Simulation summary

| Formula | Space group | Case | Method | Volumetric mass density [g/cm^3] |
|---|---|---|---|---|
| potassium tantalum oxide K₂Ta₄O₁₁ | #167 | non-spin-polarized | r2SCAN meta-GGA | 7.71 |